Simulation summary

In2O3 (Ia-3) with Cl on 4.17% of the O sites (1.9×10²¹ cm⁻³), periodic array of neutral dopants, at the undoped r2SCAN lattice, no spin-orbit coupling by r2SCAN meta-GGA (remark: not checked against measurements) → shift on doping of the lowest level into which the valence band edge splits -0.101 eV, spectral weight of the lowest level into which the valence band edge splits 17 %, shift on doping of the second-lowest level into which the valence band edge splits -0.043 eV, spectral weight of the second-lowest level into which the valence band edge splits 75 %
amorphous InGaZnO4 (cooled at 270 K/ps), O atom (neighbours Ga at 1.84 Å (which has 4 O), Zn at 1.96 Å (4 O), In at 2.15 Å (4 O); 2.68 Å from the defect) at an O vacancy (charge +1; the missing O was bonded to 2 In and 1 Ga; nearest metals In at 1.1 Å, In at 2.4 Å, Ga at 2.9 Å, Ga at 3.3 Å and Zn at 3.7 Å) by HSE06 on r2SCAN geometries (remark: not checked against measurements; a learned potential made the glass; the structure isn't a minimum in HSE06; this form is never the stable one in HSE06) → isotropic ¹⁷O hyperfine coupling -81.0 MHz, principal ¹⁷O hyperfine value (smallest in size) -68.0 MHz, principal ¹⁷O hyperfine value (middle in size) -69.0 MHz, principal ¹⁷O hyperfine value (largest in size) -106 MHz
gaseous IrH2F⁺, doublet, cation of: fluorodihydridoiridium by B2GP-PLYP-D3(BJ)//ωB97X-D3(BJ) → electronic energy of the quartet relative to the doublet 0.53 eV
otherwise H-terminated Si(110), band of the Si-H stretch of SiH bonded to three Si (one mode per cell) at the reacting site after the step SiH3* → SiH* + H2(g) (at two bonded surface atoms (Si-SiH3 and Si-H)), A_cell = 1.3 nm² by r2SCAN+rVV10 (remark: the product may have lower forms) → mean length of the stretching bonds 1.492 Å, Cartesian force constant between the bond's two atoms (along the bond) 16.0 eV/Å²
gas-phase dissociation Mo(NtBu) → Mo + NtBu by ωB97M-V//ωB97X-D3(BJ) (remark: not checked against measurements; unsure, as CCSD(T) disagrees; a ground state's spin is unsure) → bond dissociation energy at 0 K 3.33 eV
Mo (110), bare, MoO2Cl2 adsorbed on a full inhibitor layer of diethyl sulfide (bound by Et2S → C2H5S* + C2H5*; 2.6 per nm²), slab cell with a surface area of 1.54 nm² by transition-state theory on rev-vdW-DF2//r2SCAN+rVV10 (remark: not checked against measurements; the inhibitors move aside, over an unknown barrier; with estimated vibrations) → Arrhenius activation energy of molecular desorption (400 °C) 3.36 eV, log10 of the rate constant of molecular desorption in s⁻¹ (250 °C) -14.2, log10 of the rate constant of molecular desorption in s⁻¹ (400 °C) -7.0, log10 of the rate constant of molecular desorption in s⁻¹ (550 °C) -2.4
beta-Si3N4, silicon monovacancy, net spin moment: 1 μB for charge -1, 0 μB for charge -2 by HSE06 hybrid DFT (remark: such values missed their lab check) → emission width at 0 K (electron capture at charge -1) 0.64 eV
MoAl3 [C2/m] by RPBE//rev-vdW-DF2 (remark: not checked against measurements) → harmonic free energy of formation at 200 °C -0.276 eV/atom, harmonic free energy of formation at 300 °C -0.270 eV/atom, harmonic free energy of formation at 400 °C -0.264 eV/atom
Cu with native oxide, represented by Cu2O(100) bearing 5.6 bridging OH/nm², compared to SiOCH-like methylated a-SiO2 bearing 2.8 Si-CH3/nm² and 1.4 OH/nm², initial uptake of bis(ethylcyclopentadienyl)ruthenium after the inhibitor aniline (100 Pa; a layer with a one-molecule gap in each cell wherever it stays), p_precursor = 10 Pa by transition-state theory on optB88-vdW//r2SCAN+rVV10 (no better than guessing on published processes) (remark: r2SCAN+rVV10 missed its lab check on sticking probabilities; first steps on ideal surfaces, not a film's selectivity; one patch of a glass that a learned potential made; the limits are for a further step that takes 1 s or no time; the slab may have a lower form; this approach missed its lab check on selectivity; uptake on SiOCH is rough; uptake on oxidised Cu is rough) → lower limit of log10 of the uptake rate on oxidised Cu over that on SiOCH (150 °C) -1.7, upper limit of log10 of the uptake rate on oxidised Cu over that on SiOCH (150 °C) 2.0
beta-Ga2O3, Ga vacancy, defect with net charge -3 on a six-coordinate (octahedral) Ga site by HSE06 hybrid DFT (remark: a lower structure may have been missed; this charge state may not be the stable one) → distance from the vacant site to O (the nearest O) 2.02 Å, distance from the vacant site to O (the 2nd nearest O) 2.23 Å, distance from the vacant site to O (the 3rd to 4th nearest O) 2.25 Å, distance from the vacant site to O (the 5th to 6th nearest O) 2.31 Å
methylated a-SiO2 slab modeling SiOCH, bearing 2.8 Si-CH3 groups and 1.4 OH groups per nm², reaction O-H* + RuCpEt(CO)2 → O-RuEt(CO)2* + CpH (RuCpEt(CO)2 = dicarbonyl(cyclopentadienyl)(ethyl)ruthenium), 1.45 nm² surface unit cell, gas-phase pressure of 10 Pa by transition-state theory on r2SCAN+rVV10 (remark: this method missed its lab check on sticking probabilities; one patch of a glass that a learned potential made; the slab may have a lower form) → log10 of the net rate per site in s⁻¹, ignoring competing reactions (150 °C) -10.8, log10 of the net rate per site in s⁻¹, ignoring competing reactions (250 °C) -8.1, log10 of the net rate per site in s⁻¹, ignoring competing reactions (350 °C) -6.3, log10 of the net rate per site in s⁻¹, ignoring competing reactions (450 °C) -5.2
amorphous HfO2 with 6.7 OH/nm², reaction [C2H5S]* + HfCl4 → Cl* + [C2H5S]HfCl3 at a full inhibitor layer of ethanethiol (bound by EtSH + OH* → C2H5S* + H2O; 3.3 per nm²), less one molecule per cell,, 1.19 nm² surface unit cell, gas-phase pressure of 10 Pa by transition-state theory on HSE06-D3(BJ)//r2SCAN+rVV10 (remark: not checked against measurements; from a constrained structure, not a true saddle; in the adsorbed product the ligand only bridges to the surface; one patch of a glass that a learned potential made; the true top may be higher; with estimated vibrations) → log10 of the reverse rate constant in s⁻¹ (250 °C) 7.9